We ran r²SCAN molecular dynamics on the recoil ejection of SiH from the surface of initially clean Si(100)-p(2×2) (asymmetric dimers) with 3.4 H/nm² added (COM kick to SiH along the outward normal, E_recoil = 9.649 eV, 3 Si-Si bonds to slab, group's Si at depth 1.39 Å from topmost atom, A_cell = 1.18 nm², T = 0 K, one run) and found that its force on the SiH group directed back towards the surface at 6.85 fs is 3.57 eV/Å, its force on the SiH group directed back towards the surface at 14.2 fs is 4.68 eV/Å, its force on the SiH group directed back towards the surface at 22.88 fs is 3.50 eV/Å, its force on the SiH group directed back towards the surface at 32.7 fs is 1.79 eV/Å, its force on the SiH group directed back towards the surface at 44.52 fs is 1.50 eV/Å and its force on the SiH group directed back towards the surface at 59.79 fs is 0.92 eV/Å.